Simulation summary

Calculations on CaP2Pd4Sn (P4/mmm, tetragonal) with r2SCAN yield an elastic constant C11 of 173 GPa, an elastic constant C12 of 81.8 GPa, an elastic constant C13 of 109 GPa, an elastic constant C33 of 168 GPa, an elastic constant C44 of 50.4 GPa and an elastic constant C66 of 7.2 GPa. Calculations on Au2Ga2Mg2Y (R-3m, rhombohedral) with r2SCAN yield a gallium 4p occupation number per atom of 2.8 and a DOS-weighted average of E − EF over occupied Ga 4p states of -2.75 eV. Calculations on CoO6Pb2Zn (R3, rhombohedral) with r2SCAN+U yield a cobalt 3d occupation number per atom of 7.2, a DOS-weighted average of E − EF over occupied Co 3d states of -2.45 eV, an oxygen 2p occupation number per atom of 5.0 and a DOS-weighted average of E − EF over occupied O 2p states of -2.95 eV. Calculations on AlGa7Sr2 (P-4m2, tetragonal) with r2SCAN yield an elastic constant C11 of 92.2 GPa, an elastic constant C12 of 46.7 GPa, an elastic constant C13 of 30.9 GPa, an elastic constant C33 of 128 GPa, an elastic constant C44 of 30.9 GPa and an elastic constant C66 of 35.6 GPa. Calculations on Fe2O3Pr2S2 (I4/mmm, tetragonal) with r2SCAN yield a bulk modulus of 96 GPa. With r2SCAN, we obtain for Cu3NiPd (P-1, triclinic) an abs(CQ) for Pd of 31.0 MHz and a highest Pd NQR frequency of 9.21 MHz. Calculations on C4H13GaN2 (P-1, triclinic) with r2SCAN+rVV10 yield an electron effective mass mn* (density of states) of 0.70 m_e, an effective density of states in the conduction band at 300 K of 1.5e+19 cm^-3, an energy difference between the first and second conduction bands of 1.10 eV, an effective mass of a hole (m*h) of 4.7 m_e, a hole DOS effective mass of 6.6 m_e and an effective density of states in the valence band at 300 K of 4.3e+20 cm^-3. Calculations on Sc2NiAg (Fm-3m) with r2SCAN yield a wavelength at the reflectance minimum of 420 nm and a R at the reflectance dip of 34 %. Calculations on Co6La12Pd (Im-3, cubic) with r2SCAN yield a nearest-neighbour Co–Co distance of 2.27 Å, a nearest-neighbour bond length d(La–Co) of 2.78 Å and a nearest-neighbour bond length d(La–Pd) of 3.64 Å. Calculations on Ca6O8Sn (Fm-3m, cubic) with r2SCAN yield a tin 5s occupation number per atom of 0.8, a Sn 5s-band center vs. VBM (occupied states) of -6.43 eV, a tin 5p occupation number per atom of 1.0, a Sn 5p-band center vs. VBM (occupied states) of -2.71 eV, an oxygen 2p occupation number per atom of 5.3 and an O 2p-band center vs. VBM (occupied states) of -1.03 eV. With r2SCAN, we obtain for Cs2O12PaW3 (R-3m, rhombohedral) an average net Bader charge per Cs atom of 0.92 e, an average net Bader charge per Pa atom of 2.98 e, an average net Bader charge per W atom of 3.11 e and an average net Bader charge per O atom of -1.18 e. With r2SCAN+rVV10, we obtain for AsCa3Cl3 (Pm-3m, cubic) a Vzz at the Ca nucleus of -5.04 ×10²¹ V/m², a ηQ(Ca) of 0.00, an abs(CQ) for Ca of 4.98 MHz, a highest Ca NQR frequency of 1.07 MHz, a Vzz at the As nucleus of 0.00 ×10²¹ V/m² and a Vzz at the Cl nucleus of -5.07 ×10²¹ V/m².